Calculated properties

Compound; Space group; Case; Theory; Remark; Result
orthorhombic TaHfB4; No. 71; -; r²SCAN, for the best-conducting or the mean polarisation; above a zero of ε1 at 2.80 eV that is too damped to count; lowest plasmon energy (best-conducting or mean polarization) 23.08 eV
cubic Pd2MgLu; No. 225; -; r²SCAN, for the best-conducting or the mean polarisation; -; lowest plasmon energy (best-conducting or mean polarization) 11.58 eV
tetragonal Ba2As; No. 139; -; r²SCAN+rVV10, for the best-conducting or the mean polarisation; -; lowest plasmon energy (best-conducting or mean polarization) 9.26 eV
orthorhombic SnCa3N; No. 62; wavelength: 633, thickness: 10; r²SCAN+rVV10, for the best-conducting or the mean polarisation; -; "lowest plasmon energy (best-conducting or mean polarization) 1.58 eV; photon energy at which the interband ε2 reaches 1 for the best-conducting or the mean polarization 0.57 eV"
cubic magnesium silver antimonide; No. 216; -; r²SCAN, for the best-conducting or the mean polarisation; -; lowest plasmon energy (best-conducting or mean polarization) 0.55 eV
orthorhombic In2Na4K; No. 59; -; r²SCAN+rVV10, for the best-conducting or the mean polarisation; -; lowest plasmon energy (best-conducting or mean polarization) 8.33 eV
cubic SnPtNb; No. 216; -; r²SCAN, for the best-conducting or the mean polarisation; -; lowest plasmon energy (best-conducting or mean polarization) 14.67 eV
trigonal HgRb4C16; No. 164; -; r²SCAN, for the best-conducting or the mean polarisation; -; lowest plasmon energy (best-conducting or mean polarization) 2.11 eV